Calculated properties

Ti8MoSi2 (space group C2/m)
functional: r2SCAN
real part of the relative permittivity at 633 nm: 0.68
imaginary part of the relative permittivity at 633 nm: 23

Er₄Ni₂InGe₄ (space group C2/m)
functional: r2SCAN
real part of the relative permittivity at 633 nm: 6.0
imaginary part of the relative permittivity at 633 nm: 21

LaAgAuGe₂ (space group I4̄m2)
functional: r2SCAN
real part of the relative permittivity at 633 nm: 4.0
imaginary part of the relative permittivity at 633 nm: 15

SrAg₃Ga (space group I4mm)
functional: r2SCAN
real part of the relative permittivity at 633 nm: -13
imaginary part of the relative permittivity at 633 nm: 12

Ba₂PdIn₄Ga₃ (space group P4̄m2)
functional: r2SCAN
real part of the relative permittivity at 633 nm: -6.8
imaginary part of the relative permittivity at 633 nm: 24

MnRhZn₂ (space group Fm3̄m)
functional: r2SCAN
real part of the relative permittivity at 633 nm: -1.0
imaginary part of the relative permittivity at 633 nm: 22

Ti2CoIr2AuAl2 (space group P-4m2)
functional: r2SCAN
real part of the relative permittivity at 633 nm: 7.3
imaginary part of the relative permittivity at 633 nm: 17

MgHfNb2N4 (space group P2/m)
functional: r2SCAN
real part of the relative permittivity at 633 nm: -2.7
imaginary part of the relative permittivity at 633 nm: 7.7

YNiZn₂ (space group Cmcm)
functional: r2SCAN
real part of the relative permittivity at 633 nm: -9.9
imaginary part of the relative permittivity at 633 nm: 15

La₂Ni₃PdP₄ (space group P4̄m2)
functional: r2SCAN
real part of the relative permittivity at 633 nm: 1.2
imaginary part of the relative permittivity at 633 nm: 16

Ti3Nb3Si4 (space group Amm2)
functional: r2SCAN
real part of the relative permittivity at 633 nm: 1.5
imaginary part of the relative permittivity at 633 nm: 20

VFe₂ (space group I4/mmm)
functional: r2SCAN
real part of the relative permittivity at 633 nm: 7.0
imaginary part of the relative permittivity at 633 nm: 22